Computed values

formula  case  method  remark  average energy of the spin-majority Mo d-derived level within the conduction band, referenced to the valence-band maximum [eV]  bottom of the Mo d level in the majority-spin channel of the conduction band, relative to the valence band maximum [eV]  upper edge of the majority-spin Mo d band in the conduction band, above the VBM [eV]  filling fraction of the majority-spin Mo d state in the conduction band [%]  Mo weight of the majority-spin Mo d level in the conduction band [%]
α-Ga2O3 (R-3c) doped with Mo on 1.56% of the Ga sites (6.5×10²⁰ cm⁻³)  regularly spaced neutral dopants, constrained to the pristine r2SCAN cell, no SO coupling  r2SCAN  not checked against measurements  6.78  6.73  6.90  0.0  30